{"compound": "Y3NiGa3Si2 (10-10) surface", "space_group": "P-62m, No. 189", "system": "5.9 Å thick layer", "method": "HSEsol", "remark": "doubtful: it includes the strain energy of another functional's geometry", "surface energy σ [J/m²]": 1.31}
{"compound": "ScZr12Al3", "space_group": "P4/mmm, No. 123", "system": "neutral Zr vacancy defect (site 1 of 5), 32-atom simulation cell", "method": "DFT-r2SCAN", "DOS within ~0.4 eV of EF [states/eV per atom]": 1.041}
{"compound": "L12-ordered AgCu3", "method": "LDA (VWN)", "DOS within ~0.2 eV of EF [states/eV per atom]": 0.309}
{"compound": "YSc5S6", "space_group": "C2/m", "system": "neutral N interstitial, 36-atom cell", "method": "DFT-HSE06", "DOS within ~0.4 eV of EF [states/eV per atom]": 0.381}
{"compound": "YAu4Sn", "space_group": "P4/mmm", "system": "(110) surface, 10.3 Å film", "method": "DFT-r2SCAN", "work function Φ [eV]": 4.07}
{"compound": "YIr3", "space_group": "C2/m, No. 12", "system": "neutral interstitial H atom, in the yttrium-rich limit, using a cell of 36 atoms", "method": "vdW-DF-cx", "remark": "doubtful: it includes the strain energy of another functional's geometry", "E_f [eV]": 0.18}
{"compound": "MgLaNO", "space_group": "Pca21", "method": "SevenNet-l3i5 (machine-learned potential)", "K0 [GPa]": 98}
{"compound": "UV2O6", "space_group": "C2/m", "method": "mTASK", "magnetic moment per atom [μB/atom]": 0.44}
{"compound": "RhNiCu2Al4", "space_group": "C2, No. 5", "system": "substitutional Fe impurity at the Ni site, substituted fraction x = 1/4", "method": "DFT-HSE06", "DOS within ~0.4 eV of EF [states/eV per atom]": 0.253, "degree of spin polarisation around EF [%]": -0.97, "net spin magnetisation per cell [μ_B]": 1.687, "maximum atom-resolved spin moment [μ_B]": 2.111}
{"compound": "Zr5Pt", "space_group": "Cmmm", "method": "DFT-r2SCAN", "theoretical band gap [eV]": 0.00}
{"compound": "SrLaO4 (0 1 0) surface", "space_group": "Cm, No. 8", "system": "4.1 Å thick layer", "method": "DFT-HSE06", "remark": "doubtful: it includes the strain energy of another functional's geometry", "surface energy σ [J/m²]": 0.69}
{"compound": "Ga2Al3N5", "space_group": "C2/m, No. 12", "system": "substitutional C impurity at the N site (site 2 of 3), substituted fraction x = 1/20", "method": "DFT-r2SCAN", "net spin magnetisation per cell [μ_B]": 1, "maximum atom-resolved spin moment [μ_B]": 0.273}
{"compound": "Nb4VC5 (1 1 0) surface", "space_group": "C2/m, No. 12", "system": "8.8 Å thick layer", "method": "DFT-HSE06", "remark": "doubtful: it includes the strain energy of another functional's geometry", "surface energy σ [J/m²]": 3.24}
{"compound": "TiTa2Ru4Al (1 1 0) surface", "space_group": "P4/mmm, No. 123", "system": "8.7 Å thick layer", "method": "DFT-HSE06", "DOS within ~0.2 eV of EF [states/eV per atom]": 0.316}
{"compound": "D019 Fe3Ga", "method": "PBEsol+SOC", "theoretical band gap [eV]": 0.00}
{"compound": "Mn3Ge", "space_group": "I4/mmm", "system": "Ni substituting for Mn (site 1 of 2), 1 in 24", "method": "DFT-PBEsol", "substitutional energy [eV]": 0.12}